Simulation summary

## ordered inverse spinel Mn₂TiO₄
r2SCAN+U results
OH adsorption free energy: 0.67 eV
OER overpotential: 0.80 V
Gibbs free energy change for converting adsorbed OH to adsorbed O: 2.03 eV

## orthorhombic Zr₃InN (Cmcm), (011) surface
DFT (LDA) results
work function φ: 3.88 eV

## tetragonal Al₂SiTe (I-42d), neutral vacant Te site (VTe)
r2SCANh results
total magnetic moment difference (cell with one vacancy minus perfect cell): 0.00 μB

## Ba2Bi2O5 (P21/c)
hybrid DFT (HSE06) results
calculated band-gap energy: 3.10 eV

## orthorhombic LiCa₂Si₃ (Pnnm)
DFT (r2SCAN) results
crystallographic density Dx: 2.21 g cm⁻³
formation energy with respect to competing phases: -11 meV per atom
atomization energy per atom: 3.81 eV/atom
electronic DOS g(EF): 0.17 per eV per atom

## monoclinic Zn₂Ge₂SbAs₃ (C2)
hybrid DFT (HSE06) results
calculated lowest direct bandgap: 0.83 eV
calculated Eg (with SOC): 0.71 eV

## orthorhombic Sc₂NiSi₃ (Amm2)
DFT (r2SCAN) results
net magnetization: 0.00 μ_B/atom

## rhombohedral ScGeTe₃ (R-3), (0001) surface
r2SCAN+rVV10 results
E_vac − E_VBM: 5.58 eV